With r2SCAN+U+rVV10, we obtain for orthorhombic CaFe3O5 (No. 63) a degree of spin polarisation of a current flowing in the best direction of 0.0 %, a maximum altermagnetic splitting ΔE_max of 0.00 eV, an average altermagnetic spin splitting of 0.000 eV and an energy of the lowest non-altermagnetic order relative to the lowest altermagnetic order of -7.2 meV per magnetic atom. Calculations on CuNiO(SO4) (C2/m) with r2SCAN+U yield a degree of spin polarisation of a current flowing in the best direction of 0.0 %, a maximum altermagnetic splitting ΔE_max of 0.00 eV, an average altermagnetic spin splitting of 0.000 eV and an energy of the lowest non-altermagnetic order relative to the lowest altermagnetic order of -6.4 meV per magnetic atom. With r2SCAN, we obtain for rhombohedral CsBaF3 (No. 161) a total magnetic moment per atom of 0.00 Bohr magnetons per atom. Calculations on tetragonal ScMn4Zn4Ga4 (No. 139) with r2SCAN yield an atomic volume of 15.4 Å³/atom. With r2SCAN, we obtain for tetragonal Mn6Ir2N (No. 139) a ρ_calc of 10.47 g/cm³, an E_hull (compound itself excluded from the hull) of 49 meV per atom, a cohesion energy of 4.66 eV atom⁻¹ and a density of states at the Fermi level of 0.57 per eV per atom. Calculations on NaCuMnS2 (P4/nmm) with r2SCAN yield a highest magnetic moment on any atom of 3.73 μB, a μ0M of 0.00 T, an abs((N_↑ − N_↓)/(N_↑ + N_↓)) at EF of 0.0 % and an energy gain of the FM state over the most stable alternative spin configuration of -463 meV per magnetic atom. Calculations on monoclinic PBr2Cl11 (No. 5) with r2SCAN+D4 yield an enthalpy of formation of -0.44 eV atom⁻¹. Calculations on orthorhombic Cs2Ni3S4 (No. 69) with HSE06 yield a theoretical bandgap energy of 2.41 eV.